DFT results

DFT (r2SCAN) predicts that ordered BeGa0.5Al2.5SiN5(101) surface (space group P21, #4) has an E_vac − E_VBM of 5.66 eV.
DFT (r2SCAN) gives MgZnNiPtS4 (space group P42nm, #102) a calculated minimum direct energy gap of 0.38 eV.
DFT (r2SCAN) predicts that Fe5Ir7 (space group Cmmm) has a calculated band-gap energy of 0.00 eV.
r²SCAN+rVV10 gives Th3IrH4O4 (space group Amm2, #38) a calculated band-gap energy of 0.00 eV.
DFT (r2SCAN) predicts that Al4SiC2 (space group P21/c, #14) has a ΔHf of -0.09 eV per atom.
the RPA on the bulk modulus (on r²SCAN's orbitals) gives Sc2BiS (space group R-3m, #166) a bulk modulus K calculated within the RPA of 80 GPa.
r²SCAN+U gives AcNiO3 (space group Pm-3m, #221) (species: O2, start: crystal) a reaction energy for O2 evolution of 2.57 eV per molecule and a mass loss as O2 in the first decomposition step of 2.4 %.
hybrid DFT (HSE06) predicts that CdAs2 (space group I4122) has a calculated minimum direct energy gap of 1.50 eV.
DFT (r2SCAN) predicts that TiMoPt2 (space group P21/m, #11) has a calculated density of 14.48 g/cm3, an energy relative to competing phases of 50 meV/atom, a cohesive energy (E_coh) of 6.11 eV per atom and a density of states at the Fermi level of 0.40 per eV per atom.
PBE0 gives Li2AgF6 (space group P42/mnm, #136) a magnetic moment of 0.00 μB per atom.
r²SCAN+U gives Fe3O4 (space group P21/m, #11) a calculated minimum direct energy gap of 0.96 eV.
DFT (r2SCAN) predicts that Sc2Ta2N (space group P4/nmm) has a volume per atom of 16.7 Å3/atom.
r²SCAN+rVV10 predicts that Au5SbS4 (space group P-1, #2) has a volume per atom of 22.9 Å3/atom.
r²SCAN+rVV10 predicts that YMoSbO7 (space group P21/c, #14) has a volume per atom of 12.5 Å3/atom.
DFT (r2SCAN) predicts that In2Hf2(Se2)(P2Se6)Se4 (space group P-1, #2) has a ΔHf of -0.72 eV per atom.
DFT (r2SCAN) predicts that MoCrB4 (space group R3m, #160) has a bulk modulus of 304 GPa.
DFT (r2SCAN) predicts that ZnTaN2 (space group P21/m, #11) has a volume per atom of 13.0 Å3/atom.
r²SCAN+DMFT at 600 K with U = 5.6 eV and a fixed double counting, paramagnetic gives La2Fe3Ga14 (space group I4mm, #107) (u: 5.6, double counting: fixed, bands: r2scan, kelvin: 600) a DMFT bandgap Eg in the PM phase of 0.0 eV, a largest screened local moment along one axis from paramagnetic DMFT of 0.95 μ_B and a max. local √⟨m_z²⟩ (DMFT) of 1.94 μ_B.
r²SCAN+rVV10 predicts that IrSF (space group P41) has a ΔHf of -0.79 eV per atom.
DFT (r2SCAN) predicts that FePt6Cu (space group Fm-3m, #225) has a ΔHf of -0.21 eV per atom.
DFT (r2SCAN) gives Sc6Mn3Ni6RuGa2(111) surface (space group C2/m, #12) a specific surface energy of 1.83 J/m^2.
DFT (r2SCAN) predicts that Tm2FeC4 (space group Ibam, #72) has a ΔHf of -0.40 eV per atom.
r²SCAN+rVV10 gives SnTeO4 (space group C2, #5) a ΔHf of -1.44 eV per atom.
r²SCANh gives NiCoO3 (space group R3) a calculated minimum direct energy gap of 1.63 eV, a calculated density of 6.39 g/cm3 and an energy relative to competing phases of 43 meV/atom.
hybrid DFT (HSE06) predicts that Tl2CuF6 (space group I-4m2, #119) has a volume per atom of 17.4 Å3/atom.
r²SCAN+U gives BiW2O7 (space group P2/c, #13) a bulk modulus of 101 GPa.
DFT (r2SCAN) predicts that palmierite-type Ba3Nb2O8 (space group R-3m, #166) has a magnetic moment of 0.00 μB per atom.
r²SCAN+rVV10 gives In3Te4Br (space group Pna21, #33) a calculated density of 5.35 g/cm3, an energy relative to competing phases of 5 meV/atom and a cohesive energy (E_coh) of 2.94 eV per atom.
DFT (r2SCAN) gives Nb7Mn4Pd2 (space group C2/m, #12) a ΔHf of -0.10 eV per atom.
r²SCAN+rVV10 predicts that La3MoAs5 (space group P21/m, #11) has a calculated density of 6.58 g/cm3, an energy relative to competing phases of 226 meV/atom, a cohesive energy (E_coh) of 4.87 eV per atom and a density of states at the Fermi level of 0.58 per eV per atom.
r²SCAN+DMFT at 600 K with a fixed double counting gives CoV3W2Te12 (space group P3m1, #156) (double counting: fixed, bands: r2scan, kelvin: 600) a minimum of the magnetic-ion character at the VBM and at the CBM (DMFT, 0 if gapless or if the gap is set by a wide band) of 0.00 %.
r²SCAN+rVV10 gives chalcopyrite MnSnAs2 a ΔHf of -0.22 eV per atom.